{"compound": "ZrHf₂S₃Se₃", "space_group": "No. 156", "method": "PET-MAD-S 1.6+D3(BJ) (machine-learned potential)", "lowest optical phonon frequency at Γ (imaginary shown as negative) [1/cm]": 19.74}
{"compound": "TiSi₂O₆", "space_group": "No. 5", "system": "(100) plane strained biaxially by -1%", "method": "rigid-ion Morse (force field)", "cell volume per atom [Å^3/atom]": 14}
{"compound": "Ni", "space_group": "No. 225", "system": "FM ordering", "method": "rSCAN", "remark": "doubtful: the average over energy may be far from the value at the Fermi level itself, and can even change the other way", "density of states within about 0.4 eV of the Fermi energy [states/eV per atom]": 1.229, "spin polarization P close to the Fermi level [%]": -75.83}
{"compound": "SnPtS2Se2", "space_group": "P2/m", "method": "PBE+D3(BJ)", "remark": "doubtful: the gap is so narrow that the bands may be inverted", "electron effective mass [m₀]": 0.61}
{"compound": "TiO₂", "space_group": "No. 180", "method": "rigid-ion Morse (force field)", "lowest optical phonon frequency at Γ (imaginary shown as negative) [1/cm]": 25.53}
{"compound": "InCa₂", "space_group": "No. 62", "system": "biaxially strained by +2% in the (001) plane, cell otherwise fixed", "method": "PBEsol", "density of states within about 0.4 eV of the Fermi energy [states/eV per atom]": 0.789, "energy relative to the unstrained structure [meV atom⁻¹]": 4.812, "average in-plane normal stress (+ tensile, − compressive) [GPa]": 1.315}
{"compound": "PbZrO3", "space_group": "Amm2", "system": "-0.8% biaxial strain in the (001) plane", "method": "PBEsol", "electron effective mass [m₀]": 0.34}
{"compound": "NaInI4", "system": "sheet", "method": "r2SCAN", "electron affinity [eV]": 4.7}
{"compound": "Co₂NiGe", "space_group": "No. 225", "method": "RPBE", "density of states within about 0.2 eV of the Fermi energy [states/eV per atom]": 1.137, "mean Fermi speed [10⁵ m/s]": 2.466, "spin polarization P close to the Fermi level [%]": -56.95, "highest spin moment of any atom [Bohr magnetons]": 1.168}
{"compound": "ordered WS₀.₅Se₁.₅", "system": "ultrathin sheet, +1% in-plane uniaxial strain perpendicular to the shortest lattice vector", "method": "PBEsol", "electron effective mass [m₀]": 0.31}
{"compound": "ZnCd₂S₃", "space_group": "No. 156", "method": "PBE", "density [g/cm^3]": 4.472, "mean NN distance [Å]": 2.456, "cell length a [Å]": 4.063, "unit cell dimension c [Å]": 10.04, "average distance from the S site to its 4 nearest neighbors [Å]": 2.497}
{"compound": "GeSb₂S₄", "space_group": "No. 160", "system": "pressurized to 6 GPa", "method": "HSE06", "remark": "doubtful: the gap is so narrow that the bands may be crossed or inverted", "theoretical direct band gap [eV]": 0.130}
{"compound": "scheelite-type ZrGeO₄", "system": "uniaxial strain ε = +0.75% along [001]", "method": "rigid-ion Morse (force field)", "energy relative to the unstrained structure [meV atom⁻¹]": 0.610, "uniaxial normal stress (compression negative) [GPa]": 2.417}
{"compound": "NiPt₃Si₄", "space_group": "No. 26", "system": "(001) plane strained biaxially by +0.75%", "method": "PBE", "remark": "doubtful", "energy relative to the unstrained structure [meV atom⁻¹]": 1.409}
{"compound": "SnSc₂MgO₆", "space_group": "No. 44", "method": "LAK", "electron effective mass [m₀]": 0.44}
{"compound": "TiGeSi₂O₈", "space_group": "No. 156", "system": "pressurized to 5 GPa", "method": "rSCAN", "cell volume per atom [Å^3/atom]": 19}